## corundum (alumina), C_{i} defect
r²SCAN with HSE06 band edges results
remark: a lower state may be missing
zero-phonon line (ZPL) for hole capture at q = 0: 4.08 eV
reorganisation energy λ for hole capture by a centre of charge 0: 1.61 eV
avg. phonon energy (h⁺ capture at q = 0): 93 meV
ΔEb (classical, nonradiative hole capture, q = 0): 0.95 eV
emission bandwidth at 300 K for hole capture by a center of charge 0: 0.94 eV

## Pb<sub>2</sub>ZrTiO<sub>6</sub> (No. 160), Ce-for-Pb substitution, Wyckoff 3a site, 9-fold coordinated by O, mean neighbour distance 2.77 Å
DD-RSH-CAM results
remark: not checked against measurements
E_ZPL (electron capture, initial charge +2): 3.04 eV
E_rel (e⁻ capture at q = +2): 1.52 eV
average phonon energy for electron capture in charge state +2: 63 meV
classical electron capture barrier ΔEb (initial charge +2): 0.38 eV
emission peak energy for radiative electron capture in charge state +2: 1.52 eV
full width at half maximum of the emission band at 300 K for electron capture at charge +2: 0.79 eV

## gallium arsenide, Zn_{i} defect
HSE06 results
remark: a lower state may be missing; this method missed its lab check on levels
zero-phonon line (ZPL) for hole capture at q = +1: 0.97 eV
reorganisation energy λ for hole capture by a centre of charge +1: 0.11 eV
peak emission energy Eem for hole capture at charge +1 (if radiative): 0.86 eV
emission bandwidth at 300 K for hole capture by a center of charge +1: 0.18 eV

## zinc-blende GeSi (F-43m), Re on Si's site
DD-RSH-CAM results
E_ZPL (electron capture, initial charge 0): 0.63 eV